First-principles data

Q: What does optB88-vdW//rev-vdW-DF2 give for Mo(CH3NCH2)_ads on molybdenum (111) (remark: the same calculation in rev-vdW-DF2 missed its lab check)?
A: The formation energy (against Mo(s), CH4(g), NH3(g) and H2(g)) is 1.02 eV.

Task: estimate the DFT (r2SCAN) result for an O atom (bonded to 1 Ga and 3 Zn; 3.52 Å from the defect) at interstitial H (charge +1; as a hydroxyl; nearest metals Zn at 2.5 Å, Ga at 2.5 Å, Zn at 2.5 Å, Ga at 2.7 Å and Zn at 3.0 Å) in low-density amorphous InGaZnO4 (5.53 g/cm³) (remark: not checked against measurements; a learned potential made the glass; without the cell's charged background, about 0.2 eV higher per unit of positive charge; with the core hole its sign may differ).
Answer: initial-state O 1s binding-energy shift (relative to its element's mean in the defect-free film) 0.69 eV and initial-state O 1s binding-energy shift (relative to the same atom without the defect) 0.03 eV